Formula	Space group	System	Theory	Remark	Result
AlN	-	iron-on-aluminum substitution, charge -1, spin 2, about Cs symmetry, nucleus: Al with 4 N at 1.84 to 1.91 Å, 3.09 Å from the atom with the most spin	PBEsol on HSE06 geometries	not a gapped ground state in this method; the isotropic part lacks core polarization	isotropic ²⁷Al hyperfine coupling a 2.65 MHz; axial ²⁷Al hyperfine coupling b (A∥ = a + 2b) 0.63 MHz
surface obtained by adding 7.6 F atoms per nm² to bare Mo(100)	-	recoil ejection of MoF from the surface, kick along the outward normal to the group MoF as a whole with ligands that it shared with its neighbours, which has 8 Mo-Mo and 1 F-Mo bonds to the surface and whose Mo lies 1.60 Å below the highest atom, 0.79 nm² cell at 0 K	r²SCAN	-	mean length of its Mo-Mo bonds to the surface (before the kick) 2.88 Å; length of its F-Mo bond to the surface (before the kick) 2.18 Å; Mo-F bond length within the group (before the kick) 2.07 Å; total Bader charge of the group (before the kick) -0.37 e; Bader charge of the kicked Mo (before the kick) 0.30 e; mean Bader charge of the Mo bonded to it (before the kick) 0.19 e
bare β-Ga2O3(010)	-	reacted SiCl4 (split into Cl2Si (on O) and 2 × Cl (on Ga)), coverage 0.73 per nm²	r2SCAN on r2SCAN+rVV10 geometries	the surface is metastable, as it has a lower form; other products may be lower	shift of the vacuum level by the adsorbate (relative to the adsorbate-free surface) 0.05 eV
interstitial H near the interface of pseudomorphic Al0.5Ga0.5N on GaN(0001)	-	5.1 Å into the GaN from interface 2, the N face, (000-1), of GaN against Al0.5Ga0.5N, bonded to 1 N at charge +1, bonded to 3 Ga at charge -1	r²SCAN	one site in one model; its depth differs with its charge; the same calculation in HSE06 missed its lab check	effective correlation energy U (charge 0) -1.63 eV
otherwise pristine InAs(001)-(2×4)β2	-	reaction C2H5* → C2H5(g) (desorption of a radical) at a surface As atom, a neighbouring As bears nothing, the dimer is a top one, 2.96 nm² cell	RPBE//r2SCAN+rVV10	not checked against measurements	desorption energy 1.08 eV
ferroelectric orthorhombic HfO<sub>2</sub>	-	tantalum-hydrogen pair (Ta<sub>Hf</sub>–H<sub>i</sub>), charge -3, C1 symmetry, local vibrational mode: the highest of 3	r²SCAN	-	isotope shift of the harmonic wavenumber (D in place of the defect's H) -555.1 cm-1; harmonic H/D wavenumber ratio (D in place of the defect's H) 1.407
amorphous indium gallium zinc oxide with an atomic ratio of In:Ga:Zn = 2:3:1	-	O atom (bonded to 1 In, 1 Ga and 2 Zn; 3.26 Å from the defect) at an O vacancy (charge 0; the missing O was bonded to 1 In, 1 Ga and 1 Zn; nearest metals In at 1.8 Å, Ga at 2.0 Å, Zn at 2.2 Å, In at 3.3 Å and In at 3.5 Å)	HSE06 on r2SCAN geometries	such values missed their lab check; a learned potential made the glass; includes a lasting rearrangement of the glass	quadrupole coupling C_Q of ¹⁷O -3.05 MHz
α-cristobalite SiO<sub>2</sub>(101) surface with 4.9 single silanol groups per nm²	-	band of the antisymmetric deformation of CH3 bonded to C (2 modes per cell) at the reacting site after the step Hf-O-H* + ZnEt2 → Hf-O-ZnEt* + C2H6 (earlier: HfCl4 binds at O-H and loses Cl as HCl, then H2O replaces the grafted group's Cl with OH, releasing HCl (three times)), 1.6 nm² surface cell	rev-vdW-DF2	such values missed their lab check in r2SCAN+rVV10; the product may have lower forms	harmonic wavenumber (intensity-weighted mean) 1444 cm-1
amorphous ZrF4	-	reaction Zr* + 4 F* + Ga(NMe2)3(g) → Zr vacancy + ZrF3(NMe2)(g) + GaF(NMe2)2(g) at a top Zr atom (originally bonded to 6 F), 1.39 nm² cell	rev-vdW-DF2//r2SCAN+rVV10	r2SCAN+rVV10 missed its lab check on which materials etch; one site of one small amorphous model	overall reaction energy per atom removed 2.78 eV
perovskite BaTiO3 with 4 La for Ba and 4 Ga for Ti in 8 formula units	-	one quasi-random cell, stress-free, space group Cc, pseudocubic axes a ≤ b ≤ c	LDA	the same calculation in PBEsol on the r2SCAN+rVV10 structure missed its lab check	optical permittivity along a 5.62; optical permittivity along b 5.62; optical permittivity along c 5.68
(CH3)2NNH2* → N(CH3)2* + NH2* elementary step on rhodium (111) with 1.9 acac ligands per square nanometre	-	1.57 nm² cell, acac: acetylacetonate	optB88-vdW//rev-vdW-DF2	the same calculation in rev-vdW-DF2 missed its lab check on clean surfaces' barriers; the clean surface's cell may differ in width	energy of the transition state less that on the clean surface, both relative to the gas 0.09 eV
monoclinic ZrO<sub>2</sub>	-	silicon-yttrium pair (Si<sub>Zr</sub>–Y<sub>Zr</sub>), charge 0, spin 1/2, about C1 symmetry, nucleus: Zr with 7 O at 2.05 to 2.31 Å, 2.12 Å from the atom with the most spin	DD-PBE0 on HSE06 geometries	a lower, rearranged state exists; the isotropic part lacks core polarization	axial ⁹¹Zr hyperfine coupling b (A∥ = a + 2b) -1.12 MHz
a-Al<sub>2</sub>O<sub>3</sub> (7.2 F/nm²)	-	F atom (bonded to Al of the surface) of reacted CF2 (split into CF (on Al and O) and F (on Al)), surface coverage 0.90 nm⁻²	r2SCAN on r2SCAN+rVV10 geometries	one small patch, and a learned potential made the glass; the surface is metastable, as it has a lower form; other products may be lower	Bader charge of F (ground state) -0.85 e; Bader charge of F (with the core hole, counting its charge) 0.00 e; adsorbate's gain of Bader electrons with the core hole (which overstates the charge transfer) 0.17
NbN	Fm-3m	under uniaxial compression along [100], all other stress components relaxed	r²SCAN	in r2SCAN the structure is unstable, or nearly so, even before it's strained	transverse strain (along [010], at 12% compressive strain) 3.1 %; transverse strain (along [010], at 14% compressive strain) 4.0 %; transverse strain (along [010], at 16% compressive strain) 4.9 %; transverse strain (along [010], at 18% compressive strain) 6.4 %; transverse strain (along [010], at 20% compressive strain) 8.1 %; transverse strain (along [010], at 22% compressive strain) 9.9 %
interstitial nitrogen near the interface between amorphous Al<sub>2</sub>O<sub>3</sub> and the underlying amorphous InGaZnO<sub>4</sub>	-	1.1 Å into the amorphous InGaZnO4 from interface 1, bonded to 1 Ga + 2 O at charge +3, bonded to 1 Al + 1 Ga + 1 O + 1 Zn at charge -1	HSE06	one site in one model; one charge is only metastable; the glass itself may hold the carrier; this method missed its lab check; includes rebonding	vertical level above valence band of amorphous InGaZnO4 (charge -1 to 0) 0.44 eV; relaxation energy after the vertical transition (charge -1 to 0) 2.18 eV; mass-weighted displacement ΔQ between the charge states (0/-1) 15.4 amu^½ Å
N_int inside the layer in free-standing InSe monolayer	-	-	rev-vdW-DF2	not checked against measurements	formation energy when neutral (from N2 gas) 2.68 eV
an extra H atom in amorphous W36Si14N50	-	in one cell, at the most stable site, with nearby atoms N 1.03, Si 2.31, W 2.59 Å away	r²SCAN	a learned potential made the glass	vibrational frequency of H in the fixed host (lowest of three modes) 501 cm⁻¹; vibrational frequency of H in the fixed host (middle of three modes) 1044 cm⁻¹; vibrational frequency of H in the fixed host (highest of three modes) 3279 cm⁻¹
V_O near the a-Al<sub>2</sub>O<sub>3</sub>/β-Ga<sub>2</sub>O<sub>3</sub>(-201) interface	-	within a-Al<sub>2</sub>O<sub>3</sub>, 3.4 Å beyond interface 1, first shell of 3 Al	HSE06	one site in one model; a lower structure may be missing; this method missed its lab check	effective correlation energy U (charge +1) -0.86 eV
4H-SiC	P6<sub>3</sub>mc	chlorine-titanium pair (Cl<sub>C</sub>–Ti<sub>Si</sub>), 4H polytype, charge +1, spin 1, on the quasi-cubic site of C and the quasi-cubic site of Si, about Cs symmetry, nucleus: Si with 4 C at 1.87 to 1.90 Å, 4.8 Å from the atom with the most spin, mean of 2 alike	PBEsol on HSE06 geometries	the ground state is unsure; the isotropic part lacks core polarization	isotropic ²⁹Si hyperfine coupling a -17.3 MHz; axial ²⁹Si hyperfine coupling b (A∥ = a + 2b) -0.72 MHz
an extra K atom in amorphous Ti38B25N37	-	relaxed from the largest voids, mean over sites	PBEsol on r2SCAN geometries	the same calculation in r2SCAN missed its lab check; a learned potential made the glass; other atoms move most in some hops; single hops understate the barrier to diffusion	barrier of the easiest single hop 2.43 eV; solution energy at the easiest hop's saddle (against bulk K) 4.79 eV
ZrHfO<sub>4</sub>	Pc	lanthanum-tungsten pair (La<sub>Hf</sub>–W<sub>Hf</sub>), ordered alloy, lowest-energy configuration for each charge state	HSE06	not checked against measurements	relaxation volume (charge -1, Fermi level at the valence band top) 11.9 Å³; relaxation volume (charge -1, Fermi level at the conduction band bottom) 10.2 Å³
reaction CO* → C* + O* on Al-terminated RuAl(100) precovered with 11.2 CO per nm²	-	supercell area of 1.07 nm²	rev-vdW-DF2	the surface itself rearranges	C-O distance in the transition state (breaking bond) 1.90 Å; magnitude of the transition state's imaginary frequency (rigid slab) 269 cm-1; net Bader charge on the adsorbate in the transition state -2.37 e; zero-point correction to the forward barrier 0.01 eV
diffusion of the pair of substitutional Sb and a vacancy on Si sites along the coincidence interface of tetragonal MoSi2(110) with Ti-terminated TiN(111)	-	commensurate 4:9 interface supercell, rotated 0.1°, TiN strained 0.9%/0.6%	RPBE	the same calculation in r2SCAN missed its lab check; an idealized interface	migration barrier (along [-111]) 2.37 eV; migration barrier (in the plane, perpendicular to [-111]) 2.37 eV; migration barrier in the easiest direction minus the bulk's 1.49 eV; migration barrier in the easiest direction minus the bulk's, plus the segregation energy 0.29 eV
aqueous oxidation of the Si-Si bond of SiH-Si under the dimer of a nine-atom cage cut from Si(100) and capped with H (a cluster model of silicon) by peracetic acid	-	alternative to the lowest reaction path found, via single-step oxidation, 3 extra explicit waters, c(etchant) = 1 mol/L	LC-ωPBE-D3(BJ)/SMD//B3LYP-D4	this method missed its lab check	Gibbs energy barrier at 25 °C (largest rise from the reactants or any minimum reached first) 131.5 kJ/mol